CaBeZn2O4 (I-42m, no. 121) | PBE0 (remark: without LO-TO splitting) | highest zone-center phonon 685 cm⁻¹
Nb3Ge2Sn (P3m1, no. 156) | r²SCAN | lowest optical phonon at the zone centre (negative if imaginary) 24.80 cm⁻¹
Cs2KAg3C6 (C2/m, no. 12) | GGA-PBEsol (remark: doubtful: it relaxed to a cell whose proportions differ from the given one's by over 8%) | computed band gap 2.30 eV
ordered Mg0.5Cd0.5Se (P-4m2, no. 115) | r2SCAN+rVV10 | volume 27.2 Å³ per atom
ordered CdSn0.5Si0.5P2 (I-4, no. 82) | HISS | computed band gap 2.37 eV
Pb4MgSe5 (R-3m, no. 166) | GGA-PBEsol (remark: without LO-TO splitting) | highest zone-center phonon 228 cm⁻¹
TaRhP (P-62m) | MACE-MPA-0 (machine-learned potential) | formation energy -0.82 eV per atom
ordered ZrIn0.5Al0.5 (Cmmm, no. 65) | GGA-PBEsol | phonon-limited resistivity at 300 K 23.4 μΩ cm
Ga3AlN2SbP (Cm, no. 8) | PET-OMat-S (machine-learned potential) | shear modulus (Hill average) 33.85 GPa | Young's modulus (Hill average) 89.56 GPa | highest zone-centre vibration of the computed cell 623.7 cm⁻¹ | Poisson's ratio (Hill average) 0.323 | longitudinal speed of sound in a polycrystal 5.085 km/s | transverse speed of sound in a polycrystal 2.600 km/s
Hf6NiGe2 (P-62m, no. 189) | GGA-PBEsol | formation energy -0.57 eV per atom
stannite Cu2HgGeS4 | GGA-PBEsol | lowest optical phonon at the zone centre (negative if imaginary) 44.63 cm⁻¹ | mean lattice thermal conductivity at 300 K 2.402 W/(m K) | lattice thermal conductivity across the c axis at 300 K 2.705 W/(m K) | mean lattice thermal conductivity at 300 K with a single isotope of each element 2.422 W/(m K)
Au2CdSnS4 (I-42m, no. 121) | LDA | volume 23.0 Å³ per atom
Mn5Hg3S8 (P3m1) | AM05 (remark: not the ground state) | magnetic moment 1.56 μB per atom
AuBiTe2 (R-3m) | PET-MAD-S 1.6 (machine-learned potential) | elastic constant C11 64.52 GPa | elastic constant C12 57.25 GPa | elastic constant C13 44.51 GPa | elastic constant C33 71.49 GPa | elastic constant C44 4.41 GPa
zinc silicon nitride (R-3m, no. 166) | HSE06@PBE | computed band gap 3.64 eV
PdCd (P4/mmm) | GGA-PBEsol | density of states within about 0.2 eV of the Fermi level 0.244 states/eV per atom | mean Fermi velocity 11.10 10⁵ m/s | Drude plasma energy (mean over directions) 7.067 eV | Drude plasma energy (in the basal plane) 6.200 eV | Drude plasma energy (along c) 8.541 eV | resistivity times mean free path, ρλ (mean over directions) 11.61 10⁻¹⁶ Ω m²
CaPdCu2 (R3m) | RPA@r2SCAN | formation energy -0.24 eV per atom
WAl2 (Cmcm, no. 63) | r²SCAN | volume 15.0 Å³ per atom
In2AlGaS4 (I-42m) | HSE | volume 23.6 Å³ per atom
Hf2Cr3Mn (R-3m, no. 166) | SCAN | formation energy -0.09 eV per atom
LaScIn2O6 (R-3, no. 148), uniaxial strain ε = +1.6% along [11-20] | GGA-PBEsol | energy relative to the unstrained cell 2.027 meV/atom | uniaxial stress, positive in tension 2.726 GPa
BaSrPdAg (Amm2, no. 38), +1% (001) biaxial strain | HSE | volume 32.5 Å³ per atom
Sc6O (P-31m, no. 162), under 1 GPa | optB88-vdW | volume 20.2 Å³ per atom
Sc9Ni2Pd (Immm, no. 71) | BEEF-vdW | density of states within about 0.4 eV of the Fermi level 1.131 states/eV per atom | energy of mixing from Sc3Ni and Sc3Pd in the Immm structure 4.323 meV/atom
Ca2CuO3 (Immm) | SCAN | density of states within about 0.2 eV of the Fermi level 0.116 states/eV per atom
Ru3Al5 (P-6m2, no. 187) | HSE (remark: doubtful) | density of states within about 0.2 eV of the Fermi level 0.344 states/eV per atom
LiCaIrH6 (F-43m, no. 216) | r2SCAN+SOC | computed band gap 3.56 eV
gallium vanadate (C2/m, no. 12), constrained to the AlVO4 lattice | M05-2X | computed smallest direct gap 7.319 eV
RuW3O8 (Immm) | GGA-PBEsol | volume 10.9 Å³ per atom
CdPb2Sn2Te5 (Imm2, no. 44) | HSE12 (remark: doubtful) | computed band gap 0.25 eV
TiMoGe2Si2 (Amm2, no. 38) | GGA-PBEsol | formation energy -0.41 eV per atom
Li2AuBr (Fm-3m, no. 225) | PET-MAD-S 1.6 (machine-learned potential) | volume 19.7 Å³ per atom